First-principles data

crystal  space group  system  functional  remark  result
amorphous indium gallium oxide with an atomic In:Ga ratio of 1:2  -  Ga atom (bonded to 5 O at 1.89 to 2.10 Å), defect-free quenched configuration #8  HSE06 on r²SCAN geometries  such values missed their lab check; a learned potential made the glass  ⁷¹Ga NMR quadrupolar coupling parameter C_Q 22.4 MHz
HfZrO4  Pc  Cr on Hf's site, polar orthorhombic phase, Hf and Zr in alternate (001) planes, charge +1, spin 1/2, about C1 symmetry, nucleus: O with 1 Cr at 1.94 Å, 2 Zr at 2.17 to 2.30 Å and 1 Hf at 2.41 Å, 1.94 Å from the atom with the most spin  HSE06  may be spin-contaminated  isotropic ¹⁷O hyperfine constant A_iso 3.10 MHz; ¹⁷O anisotropic hfi parameter (A∥ − a)/2 -6.08 MHz; ¹⁷O quadrupole coupling constant -3.69 MHz; quadrupole asymmetry parameter 0.52; Voronoi spin population of the atom -0.008 electrons; s-orbital spin population in the atom's PAW sphere -0.001 electrons
H-transfer step from adsorbed CH3CH2O to the Ni(111) surface, CH3CH2O* → CH3CHO* + H*  -  -  optB88-vdW//rev-vdW-DF2  not checked against measurements  reaction energy with each species adsorbed separately 0.29 eV
Ta2N  P-31m  Rh on Ta's site  PBEsol on r²SCAN geometries  not checked against measurements  solution energy of Rh relative to bulk Rh and bulk Ta 2.22 eV
transition state of the gas-phase reaction Ru(C2H5)Cp(CO)2 + Si(OH)2(OSiH3)2 → Ru(OSi(OH)(OSiH3)2)Cp(CO)2 + C2H6  -  singlet path, step 1 of 2; second reactant: a molecular model of a geminal silanol; surface modeled: silica  ωB97X-D3(BJ)  -  imaginary frequency magnitude 818 cm⁻¹; internuclear distance R(Ru–H) of the additional bond between the two reactant fragments 1.95 angstrom; order of the additional ruthenium-hydrogen bond between the two reacting species from Mayer analysis 0.17; net charge of the first reactant fragment from Hirshfeld population analysis 0.52 e
gaseous SiEt3Cl  -  name: chlorotriethylsilane  binary-encounter-Bethe (BEB) theory on Hartree-Fock orbitals with an ωB97M-V threshold  this method missed its lab check  σ_max (total electron-impact ionization) 22.7 Å²
bare monoclinic HfO2(-111)  -  band of the symmetric C-H stretch of CH3 bonded to Si (the higher in wavenumber of 2 such; 2 modes per cell) at the reacting site after the step SiMe3Cl → SiMe3* + Cl*, 1.3 nm² cell  r²SCAN+rVV10  the product may have lower forms  avg. bond length (stretching bonds) 1.095 angstrom; Cartesian harmonic force constant k coupling the two atoms along their bond 29.9 eV/Å²
bare Si(100), with buckled dimers (p(2×2))  -  N atom (bonded to 2 C and Ta, and to Si of the surface; one of 2 alike) of intact adsorbed Ta(NtBu)(NEt2)3, coverage 0.42 per nm²  r²SCAN+rVV10  at best metastable, as a reacted form is lower  length of the shortest nitrogen–carbon bond 1.49 angstrom; max. N-C bond distance 1.50 angstrom; interatomic distance between bonded N and Ta atoms 2.35 angstrom; interatomic distance of the N-Si bond (adsorbate to substrate) 1.88 angstrom; height h above the top non-H atom of the adsorbate-free slab 1.5 angstrom
gaseous Co(CH3CH(CH3)O)(acac)  -  acac: acetylacetonate  ωB97X-D3(BJ)  -  permanent dipole moment 3.91 D
diffusion of the interstitial C along the coincidence interface of tetragonal MoSi2(110) with two sheets of graphene  -  graphene strained by 2.1% and 1.8% to fit a 4:13 surface-cell match at 13.9° rotation  RPBE+D4  the same calculation in r2SCAN missed its lab check; an idealized interface; its electronic state is unsure; its dispersion energy is unsure  diffusion barrier along [-111] 1.51 eV; in-plane diffusion barrier normal to [-111] 1.51 eV; lowest-direction migration energy relative to bulk 1.00 eV; migration barrier in the easiest direction minus the bulk's, plus the segregation energy -2.61 eV
otherwise H-terminated 4H-SiC(000-1) with bilayer steps  -  reaction SiH2Cl* + H* → SiH2* + HCl(g) (elimination from an adsorbed fragment; the group's Cl leaves with the other site's H, and its Si atom bonds to that site) at an atom of a step's edge and a top atom bonded to it (Si-SiH2Cl and C-H), 2.62 nm² surface cell  RPBE//r²SCAN+rVV10  not checked against measurements  energy of reaction to the separated products 2.53 eV; ΔE_rxn (adsorbed products, before desorption) 2.58 eV; desorption energy of the gaseous product -0.05 eV
reaction Ni(Cp)* → Ni* + (Cp)* on Ni/Si-terminated NiSi(111) precovered with 10.4 O per nm²  -  surface cell area 1.16 nm²  r²SCAN+rVV10//rev-vdW-DF2  the same calculation in rev-vdW-DF2 missed its lab check on clean surfaces' barriers; the surface itself rearranges; the layer rearranges into a lower form than its reference; an adsorbed state may be short-lived; the layer has a lower arrangement that the search missed; the saddle has no imaginary mode on a rigid slab; counts from the reactant's rearranged layer; the top may be too high, as its layer is in a higher form than the reactant's; the search may have missed a lower arrangement of the layer; may include a further rebuilding of the surface  activation energy from the adsorbed reactant 0.56 eV
IGZO  #10  substitutional Li on the Zn site, ordered rows of Ga and Zn, defect charge -1, Cs point symmetry  HSE06 at r²SCAN's lattice  -  mean Li–O distance (defect Li to 4 O neighbours) 1.990 angstrom
6-layer stack of BN in Ab Bc Ca Bc Ca Ab stacking  -  stacking written from the bottom layer up, anion sites capitalized  r²SCAN+rVV10  not checked against measurements  share of the VBM partial charge density in layer 6 from the bottom 0.00 %; conduction band edge at M with respect to the vacuum level above the slab -1.040 eV; layer 1 character of the conduction-band minimum (bottom layer = 1) 1 %; layer 2 character of the conduction-band minimum (bottom layer = 1) 2 %; layer 3 character of the conduction-band minimum (bottom layer = 1) 14 %; layer 4 character of the conduction-band minimum (bottom layer = 1) 22 %
amorphous multicomponent oxide with In, Ga and Zn cations in a mole ratio of 2:1:2  -  O atom (bonded to 2 In and 1 Zn; to 3 In and 1 Zn without the defect; 2.81 Å from the defect) at an O vacancy holding one H (charge -1; as H on metal; the missing O was bonded to 3 In and 1 Ga; nearest metals Ga at 1.8 Å, In at 2.2 Å, In at 2.4 Å, In at 2.5 Å and Ga at 3.4 Å)  r²SCAN  not checked against measurements; a learned potential made the glass; it may ionize in a larger cell; metals trap two of the electrons, and in HSE06 such forms are almost never as stable as charge +1; without the cell's charged background, about 0.2 eV higher per unit of positive charge; with the core hole its sign may differ  initial-state O 1s core-level binding energy shift relative to the O average in the defect-free film -0.41 eV; initial-state O 1s core-level binding energy shift relative to the same atom in the defect-free structure -0.33 eV
amorphous Ga-Zn oxide (Ga:Zn = 1:1)  -  O atom (of a hydroxyl; neighbours Zn at 1.88 Å (which has 4 O), Zn at 1.98 Å (4 O); H at 0.986 Å; 0.99 Å from the defect) at interstitial H (charge -1; as a hydroxyl; nearest metals Zn at 2.2 Å, Zn at 2.4 Å, Ga at 2.5 Å, Ga at 3.0 Å and Ga at 3.0 Å)  LAK on r²SCAN geometries  such values missed their lab check; a learned potential made the glass; metals trap two of the electrons; includes a lasting rearrangement of the glass  ¹⁷O quadrupolar coupling constant C_Q 6.66 MHz; η (EFG) 0.39
monoclinic zirconia  #14  substitutional N on the O site adjacent to substitutional Al on the Zr site, charge +1, spin 1/2, on the O site with 3 Zr at a mean 2.09 Å, about C1 symmetry, nucleus: N with 1 O at 1.39 Å, 1 Al at 1.93 Å and 1 Zr at 2.24 Å, part of the defect and with the most spin  PBEsol on HSE06 geometries  this charge is never the stable one  a_iso(¹⁴N) 20.6 MHz; axial part b of the ¹⁴N hyperfine interaction (A∥ = a_iso + 2b) 37.1 MHz; ¹⁴N nuclear quadrupole coupling constant -5.94 MHz; Voronoi spin population of the atom 0.722 electrons
amorphous gallium zinc oxide with an atomic Ga:Zn ratio of 1:5  -  H atom (of a hydroxyl; nearest O at 0.970 and 2.11 Å; its O has Zn at 2.06 Å (which has 5 O), Zn at 2.07 Å (4 O), Zn at 2.10 Å (3 O)) at interstitial H (charge -1; as a hydroxyl; nearest metals Zn at 2.3 Å, Zn at 2.3 Å, Zn at 2.4 Å, Zn at 2.4 Å and Zn at 2.5 Å)  LAK on r²SCAN geometries  such values missed their lab check, which had only other elements; a learned potential made the glass; it may ionize in a larger cell; metals trap two of the electrons, and in HSE06 such forms are almost never as stable as charge +1; includes a lasting rearrangement of the glass  ²H QCC (C_Q) 0.272 MHz; η (EFG) 0.01
gallium nitride  -  substitutional Ca on the Ga site adjacent to substitutional Ca on the Ga site, charge -1, spin 1/2, about Cs symmetry, nucleus: N with 4 Ga at 1.93 to 1.96 Å, 2.94 Å from the atom with the most spin, mean of 2 alike  HSE06  -  integrated p spin density inside the atomic PAW sphere 0.029 electrons
atomic H adsorbed on Al/Ir-terminated IrAl(110) precovered with 7.8 Cl per nm²  -  1.02 nm² cell  rev-vdW-DF2  this method missed its lab check on clean surfaces  ΔE_f (vs. H2(g)) -0.29 eV; adsorption energy penalty vs. the clean surface (positive = weaker binding) 0.33 eV
aqueous ZrF3-NH2  -  before any attack on the bond shown by the dash  ωB97M-V/SMD//B3LYP-D4  -  Zr-N Wiberg bond order (bond to the leaving group) 1.03; q_IAO(central Zr) 2.00 e; IAO charge on the leaving N -0.97 e; HOMO energy -9.881 eV; lowest virtual orbital energy ε_L (possibly a diffuse state) 0.636 eV
GaN capped with Si3N4 on its polar surfaces  -  N atom (bonded to 4 Si at 1.77 to 1.96 Å; 3.4 Å from the defect's centre; 3.6 Å into the amorphous Si3N4 from the interface at the Ga face (0001) of GaN) at an N vacancy (charge +3; 5.3 Å into the amorphous Si3N4 from the interface at the N face (000-1) of GaN) in a stack  HSE06 ΔSCF  atoms' shifts narrowly missed their lab check; one small model of the interface; includes a wider rearrangement of the stack  ΔBE (N 1s, same atom, with defect minus without) 2.43 eV
amorphous multicomponent oxide with In, Ga and Zn cations in a mole ratio of 1:4:1  -  O atom (bonded to 2 Ga and 1 Zn; 2.64 Å from the defect) at an O vacancy holding one H (charge +1; as H on metal; the missing O was bonded to 2 Ga and 1 Zn; nearest metals Ga at 1.7 Å, Ga at 2.2 Å, Zn at 2.7 Å, Ga at 2.9 Å and Ga at 3.5 Å)  HSE06 on r²SCAN geometries  such values missed their lab check; a learned potential made the glass  ¹⁷O quadrupolar coupling constant C_Q 5.66 MHz
SiH2Cl2* → SiH2Cl* + Cl* reaction on Ru-precovered (16.5 Ru/nm²) RuSi(110) of CsCl type with Ru/Si termination  -  surface cell area 0.97 nm²  RPBE//rev-vdW-DF2  not checked against measurements; the program warned about an electronic state; an adsorbed state may be short-lived; it may split as it lands; the surface itself rearranges  reaction energy with each species adsorbed separately -2.13 eV